Computed values

[N12-SX] KGeH3 [P21/m]: calculated min. direct gap = 3.236 eV, hole effective mass (harmonic mean over directions) = 1.054 m_0
[LDA] Cd₃MgS₃Se [P3m1], (11-20) surface plane, 8.3-Å-thick slab: calculated min. direct gap = 1.843 eV
[LDA] HfMgAs₂ [R-3m], (11-20) surface plane, 7.6-Å-thick slab: calculated min. direct gap = 0.234 eV
[HSE06] Ag₂RaSiSe₄ [I222], (001) surface plane, 8.4-Å-thick slab: calculated min. direct gap = 2.578 eV